According to r²SCAN with HSE06 band edges, Pt on Zr's site in HfZrO4 (Cmmm) (remark: a charge may not be stable) has a zero-phonon line for hole capture in charge state -1 of 3.30 eV, a relaxation energy for hole capture in charge state -1 of 1.35 eV, an average phonon energy for hole capture in charge state -1 of 57 meV, a lower bound to the Huang-Rhys S factor for hole capture at a centre in charge state -1 of 23.5, a classical nonradiative hole-trapping barrier (defect charge -1 before capture) of 0.71 eV and an emission FWHM at 300 K for hole capture in charge state -1 of 0.73 eV.
At the HISS level, V_N near the SiO2/Al0.25Ga0.75N interface on the polar faces of Al0.25Ga0.75N (0.7 Å into the Al0.25Ga0.75N from interface 2, the N face, (000-1), of Al0.25Ga0.75N against SiO2, at a site bonded to 1 Al + 2 Ga + 1 Si) (remark: one site in one model; shallow levels aren't counted; the defect moves or rebonds away from this site; includes a wider rearrangement of the stack) shows a stable charge state at the VBM of Al0.25Ga0.75N of 3 e and a most stable defect charge when the Fermi energy is at the bottom of the Al0.25Ga0.75N conduction band of -1 e.
At the PBEsol ΔSCF on r²SCAN+rVV10 geometries level, a surface O atom (bonded to Zn, and to W of the adsorbate; 2.0 Å above the adsorbate-free surface's top heavy atom) beside the adsorbed product of the step WF5* → WF4* + F* (earlier: WF6 dissociates at its bond to F) on adsorbate-free wurtzite-type ZnO(10-10) (coverage 0.75 per nm²) (remark: its lab check passed, but had no case like this; the product may have lower forms; less sure, as electrons probably drifted into a level that the hole pulls down) shows an O 1s core ionization energy (relative to the vacuum level of the surface with no adsorbate, calibrated using one experimental peak) of 536.83 eV and a XPS chemical shift of O 1s from the substrate component of 1.21 eV.
At the ωB97M-V without VV10//ωB97X-D3(BJ) level, gaseous Mg(NH2)(NHtBu) (name: amido(tert-butylamido)magnesium) shows a permanent electric dipole moment of 0.46 D.
According to DFT (r2SCAN), an O atom (bonded to 1 In, 1 Ga and 1 Zn; to 1 In, 1 Ga and 2 Zn without the defect; 2.63 Å from the defect) at an O vacancy holding one H (charge +1; as H on metal; the missing O was bonded to 2 In, 1 Ga and 1 Zn; nearest metals Ga at 1.7 Å, In at 2.2 Å, In at 2.5 Å, Zn at 2.5 Å and Ga at 3.2 Å) in amorphous mixed oxide of indium, gallium and zinc in the atomic proportions 2:1:3 (remark: not checked against measurements; a learned potential made the glass; without the cell's charged background, about 0.2 eV higher per unit of positive charge; with the core hole its sign may differ) has an initial-state O 1s core-level shift (CLS) from the mean O binding energy in the defect-free film of -0.41 eV and an O 1s BE shift (initial state only, same atom, defective minus pristine) of -0.32 eV.
At the rev-vdW-DF2 level, SiH4 adsorbed on Si-terminated Mo3Si(110) precovered with 7.4 Br per nm² (1.35 nm² cell) (remark: this method missed its lab check on clean surfaces; it binds differently on the clean surface) shows an adsorption energy penalty vs. the clean surface (positive = weaker binding) of 1.21 eV.
At the r²SCAN+rVV10 level, the etch step *Ga + *NH2 + HCl(g) + H2O(g) → *Ga-Cl + H2O(g) + NH3(g) (HCl turning NH2 into NH3, with H2O as the proton's relay) on GaN(10-10), with one NH2 on each top Ga and one H on each top N (0.99 nm² cell) (remark: not checked against measurements; a higher saddle may lie on the way; a lower path may exist; the saddle covers only a later part of the step) shows a ΔE‡ relative to the initial state of the path of 1.16 eV and a transition-state energy relative to the separated reactants of -1.06 eV.
At the DD-r²SCAN level, a defect pair of a boron atom occupying an aluminum lattice site and an interstitial hydrogen atom (B_Al–H_i) in aluminum nitride (net spin 1 μB at charge 0 and 0 μB at charge -1, in a metastable form at charge 0) (remark: one charge is never the lowest (negative U); such values missed their lab check) shows a PL band width W(0 K) for electron capture by the 0 state of 0.61 eV and an emission FWHM at 0 K for hole capture in charge state -1 of 0.60 eV.
At the DD-PBE0 on HSE06 geometries level, a defect pair of a nitrogen atom occupying an oxygen lattice site and a vacancy on the yttrium sublattice (N_O–V_Y) in bixbyite yttria (charge 0, spin 1, on the Y site with 6 O at a mean 2.28 Å, about C1 symmetry, nucleus: Y with 5 O at 2.16 to 2.29 Å and 1 N at 2.70 Å, 2.7 Å from the atom with the most spin) (remark: the isotropic part lacks core polarization) shows a ⁸⁹Y Fermi contact coupling a_iso of -5.57 MHz and a ⁸⁹Y dipolar hyperfine coupling constant T (A∥ = A_iso + 2T) of -1.16 MHz.
According to r²SCAN+rVV10 with spin–orbit coupling, an adatom of F on free-standing monolayer GeSe (puckered) (remark: one charge is never the lowest in HSE06 (negative U); such values missed their lab check) has a (+/0) defect level above the top of the valence band of 0.54 eV, a donor ionization energy (+/0) of 1.03 eV, a charge-state transition energy E(+1/0) on the absolute vacuum scale of -4.43 eV, an acceptor ionization energy (0/-) of 0.45 eV, a (0/-) defect level below the bottom of the conduction band of 1.11 eV and a charge-state transition energy E(0/-1) on the absolute vacuum scale of -4.52 eV.
At the rev-vdW-DF2 level, HI on the methylcyclopentadienyl-modified Ru(0001) slab (initial MeCp surface density 1.9 per nm²) (1.59 nm² cell) shows an adsorbate net charge from Bader charge analysis of -0.06 e, a ΔΦ_ads of -0.09 eV and a top harmonic vibrational frequency of the adsorbed species of 1273 1/cm.
According to r²SCAN+rVV10, antipolar orthorhombic (Pbca) HfO2 with Y on 6.25% of the cation sites and Nb on 6.25% of the cation sites (clamped to the polar phase's (001) plane at +2% biaxial strain, in its own lowest orientation, one quasi-random Hf28Y2Nb2O64 cell) has an O effective coordination number of 3.4 and a mean bond length around O of 2.144 angstrom.